First-principles data

rev-vdW-DF2 gives the reaction Cu(CF3C(O)CC(CF3)O)(vtms)* → Cu(vtms)* + CF3C(O)CC(CF3)O* on Cu(111) (vtms: vinyltrimethylsilane, SiC5H12) (remark: this method missed its lab check; no saddle was found on the path; the top lies below the separated reactants or products) an energy barrier of the proposed pathway from the adsorbed reactant of 0.04 eV. r2SCAN predicts that titanium in an interstitial position (Ti(i)) in AlAs has a Bader charge of the Ti atom in charge state +2 of 1.15 e and a Bader charge of the Ti atom in charge state +1 of 0.90 e. transition-state theory on rev-vdW-DF2//r2SCAN+rVV10 gives the reaction HfCp2Cl2 → Hf(C5H5)2Cl* + Cl* (opening one of the surface's Si-Si bonds; HfCp2Cl2 = dichlorobis(cyclopentadienyl)hafnium) on Si(100)-(2×1), with one H on each dimer atom (1.18 nm² cell, gas at 10 Pa) (remark: this method missed its lab check on sticking probabilities; a lower path may exist; the saddle may be that of another motion; with estimated vibrations) a log10 of the rate constant from the adsorbed state in s⁻¹ at 250 °C of -7.9. rev-vdW-DF2 predicts that CCH2CHCCCH2CHC(ads) on Ir(111) (remark: this method missed its lab check) has a formation energy ΔEf with respect to gaseous CH4 and H2 of 6.91 eV.